Simulation summary

Compound	Symmetry	Case	Method	Remark	Result
Mg<sub>2</sub>ZnN<sub>2</sub>	C2/m	holes in the valence band	HSE06 + spin-orbit coupling	-	maximum PF/τ at 300 K 38 ×10¹⁰ W/(m K² s); maximum PF/τ at 600 K 48 ×10¹⁰ W/(m K² s); maximum PF/τ at 900 K 45 ×10¹⁰ W/(m K² s)
Ba2Cs2S6U	C2/m	-	r²SCAN+rVV10	-	U a-axis RMS displacement at 298 K 0.090 Å; RMS atomic displacement (U, b axis, 298 K) 0.090 Å; u<sub>rms</sub>,∥c(U, 298 K) 0.107 Å; S a-axis RMS displacement at 298 K 0.121 Å; RMS atomic displacement (S, b axis, 298 K) 0.124 Å; u<sub>rms</sub>,∥c(S, 298 K) 0.129 Å
SbSiSe<sub>3</sub>	R-3	holes in the valence band	r²SCAN + spin-orbit coupling	The undoped crystal's own electrons and holes change the coefficient by 10 μV/K or more up to 10¹⁹ per cm³ at 900 K, and the second set's often at heavier doping and lower temperature too. Those values hang on the gap, and on giving electrons and holes the same relaxation time. r2SCAN usually makes a gap too narrow. HSE06 gives these bands a gap of 0.89 eV	thermopower at 600 K for a doping level of 1e+18 cm⁻³ 560 μV K⁻¹; thermopower at 600 K for a doping level of 1e+19 cm⁻³ 368 μV K⁻¹; thermopower at 600 K for a doping level of 1e+20 cm⁻³ 183 μV K⁻¹; thermopower at 600 K for a doping level of 1e+21 cm⁻³ 65 μV K⁻¹
MgGaAlO4	P4122	at 300 K	r²SCAN	-	median mean free path Λ of thermal energy carriers 170 nm; median group velocity of heat-carrying phonons 5.0 km/s; median phonon lifetime (heat-carrying modes) 29 ps
Ca<sub>2</sub>Cu<sub>2</sub>HfS<sub>5</sub>	C2/m	-	r²SCAN	-	highest lattice vibrational frequency 345 cm^-1; frequency of the highest longitudinal optical (LO) mode at the Γ point 343 cm^-1; arithmetic mean of the phonon frequencies 187 cm^-1; θ<sub>D</sub> (from mean phonon frequency) 359 K; width of the largest phonon bandgap 0 cm^-1; ZPE 34.8 meV/atom
BaAl2Te4	Cccm	holes	HSE06 + spin-orbit coupling	-	maximum PF/τ at 300 K 7.2 ×10¹⁰ W/(m K² s); maximum PF/τ at 600 K 20 ×10¹⁰ W/(m K² s); maximum PF/τ at 900 K 30 ×10¹⁰ W/(m K² s)
Sn<sub>2</sub>OF<sub>5</sub>	C2/m	-	r²SCAN	-	CBM shift per unit temperature at 300 K excluding lattice expansion -0.65 meV/K; zero-point shift ΔE<sub>CBM</sub> excluding lattice expansion -222 meV; fixed-lattice ΔE<sub>CBM</sub>(300 K) -347 meV
CH<sub>4</sub>CsN<sub>3</sub>	Pnma	electron carriers	r²SCAN + spin-orbit coupling	-	thermopower at 300 K for a doping level of 1e+18 cm⁻³ -703 μV K⁻¹; thermopower at 300 K for a doping level of 1e+19 cm⁻³ -504 μV K⁻¹; thermopower at 300 K for a doping level of 1e+20 cm⁻³ -306 μV K⁻¹; thermopower at 300 K for a doping level of 1e+21 cm⁻³ -108 μV K⁻¹